tetragonal Ba₁₁RaTe₄O₂₄ [I4₁/a]
functional: r2SCAN+rVV10
formation energy: -2.6 eV/atom

monoclinic Nb₂Al₂CaSrO₁₀ [Pc]
functional: DFT (r2SCAN)
formation energy: -3.2 eV/atom

hexagonal ReNbSi [P6̄2m]
functional: DFT (PBEsol)
formation energy: -0.6 eV/atom

orthorhombic NbRbO₂F₂ [Ama2]
functional: DFT (r2SCAN)
formation energy: -3.1 eV/atom

monoclinic CuNi₂Co₄FeB₄ [Pm]
functional: DFT (r2SCAN)
formation energy: -0.1 eV/atom

monoclinic LaB₂N₃ [P2₁]
functional: DFT (r2SCAN)
formation energy: -1.4 eV/atom

PtAu3H2 [Cmcm]
functional: r2SCAN+D4
formation energy: 0.0 eV/atom

hexagonal Th₂YH₆ [P6̄2m]
functional: DFT (r2SCAN)
formation energy: -0.4 eV/atom

rhombohedral In₇GeO₁₂ [R3̄]
functional: DFT (r2SCAN)
formation energy: -1.8 eV/atom

tetragonal Fe₅Te₄ [P4mm]
functional: DFT (r2SCAN)
formation energy: -0.1 eV/atom

CuAu-ordered CuInTe2 [P-4m2]
functional: DFT (r2SCAN)
formation energy: -0.4 eV/atom
experimental value: CuInTe2 (I-42d): formation enthalpy -107.1 kJ/mol

tetragonal Be₂Cu₂LaC [I4/mmm]
functional: DFT (r2SCAN)
formation energy: -0.1 eV/atom

rhombohedral Co₄Mn₂GeSi [R3̄m]
functional: DFT (r2SCAN)
formation energy: -0.4 eV/atom

rhombohedral PdTlSe₂ [R3̄m]
functional: hybrid DFT (HSE06)
formation energy: -0.4 eV/atom

cubic Rh₄ZrSc₃AsTe₃ [P4̄3m]
functional: DFT (r2SCAN)
formation energy: -1.1 eV/atom

NiO [Fm-3m]
functional: r2SCAN+U+rVV10
formation energy: -1.2 eV/atom
experimental value: formation enthalpy -239.7 kJ/mol (298.15 K)

tetragonal SnGa₂BeAs₄ [I4̄2m]
functional: DFT (r2SCAN)
formation energy: -0.4 eV/atom

Cu3AlGeS5 [P1]
functional: DFT (r2SCAN)
formation energy: -0.6 eV/atom

NaBaAsSe3 [P-3]
functional: r2SCAN+D3
formation energy: -1.2 eV/atom

orthorhombic In₆Rb₂As₄Se [Fmm2]
functional: r2SCAN+rVV10
formation energy: -0.5 eV/atom

BiRh3S6 [P-31c]
functional: DFT (r2SCAN)
formation energy: -0.5 eV/atom

monoclinic CdCu₂GeO₄ [P2/m]
functional: HSE06+D3
formation energy: -1.0 eV/atom

tetragonal ZnSiBi₂ [I4̄2d]
functional: r2SCAN+rVV10
formation energy: 0.2 eV/atom

cubic Zr₃InN₄ [Pm3̄m]
functional: DFT (r2SCAN)
formation energy: -1.3 eV/atom

LiBa2InTe3 [P3m1]
functional: r2SCAN+rVV10
formation energy: -1.4 eV/atom

tetragonal SnLaF [P4/nmm]
functional: DFT (r2SCAN)
formation energy: -2.2 eV/atom

trigonal bismuth telluride [P3̄m1]
functional: r2SCAN+rVV10
formation energy: -0.3 eV/atom
experimental value: Bi2Te3 (trigonal, R-3m): formation enthalpy -79 kJ/mol

Re4O [P-3m1]
functional: DFT (r2SCAN)
formation energy: -0.5 eV/atom

NbAsO4 [Pna21]
functional: DFT (r2SCAN)
formation energy: -2.2 eV/atom

Bi2Nb9O7 [I4mm]
functional: DFT (r2SCAN)
formation energy: -1.7 eV/atom

tetragonal Sc₃Te₂Se [I4/mmm]
functional: r2SCAN+rVV10
formation energy: -1.5 eV/atom

clinopyroxene ZnSiO3 [C2/c]
functional: DFT (r2SCAN)
formation energy: -2.5 eV/atom
experimental value: formation enthalpy -1262 kJ/mol (monoclinic, 298 K)